- gaseous GaF3(NHMe2)⁻, doublet, in loosely held pieces, anion of: (dimethylamine)trifluorogallium: ωB97X-D3(BJ) Hirshfeld partial charge on gallium 0.27 e, least positive fluorine partial atomic charge (Hirshfeld) -0.39 e, highest net charge on an individual fluorine atom from Hirshfeld population analysis -0.37 e, unpaired spin population on gallium from Hirshfeld analysis 0.79, spin population (Hirshfeld) of each fluorine atom 0.07